Calculated properties

compound & case & theory & remark & result \\
\hline
*RhCl(PF₃)₂ → *Rh(PF₃)₂ + *Cl on CO*-precovered Rh(211), 7.3 CO* nm⁻² & 1.78 nm² cell & RPBE//rev-vdW-DF2 & the clean surface's value is doubtful & transition-state destabilisation relative to the clean surface, both energies referenced to the gas (positive = less stable) 1.98 eV \\
Si₃N₄(0001) (β phase, clean surface) & band of the antisymmetric Si-N stretch of N bonded to three Si (mixed with the skeletal bend at Si bonded to three C and N; the higher in wavenumber of 2 such; one mode per cell) at the reacting site after the step SiMe3(NMe2) → SiMe3* + NMe2*, 1.5 nm² cell & rev-vdW-DF2 & such values missed their lab check in r2SCAN+rVV10; the product may have lower forms & harmonic frequency 900 cm⁻¹ \\
wurtzite AlN & hafnium–sulfur complex (Hf_Al–S_N), charge 0, spin 1, about C3v symmetry, nucleus: Al with 3 N at 1.85 to 1.87 Å and 1 S at 2.19 Å, 3.76 Å from the atom with the most spin, mean of 3 alike & HSE06 & the isotropic part lacks core polarization & isotropic component of the aluminum-27 hyperfine interaction 25.2 MHz; b(²⁷Al) = (A∥ − A_iso)/2 1.96 MHz \\
adsorbate-free Cu(100) surface & ordered monolayer of the alcohol C12H26O (R-OH → RO* + ½ H2, R = dodecyl), 4.51 molecules per nm², 2 per cell & optB88-vdW on rev-vdW-DF2 geometries & not checked against measurements; noisy by about 0.05 eV & WF of the uncoated surface 4.85 eV \\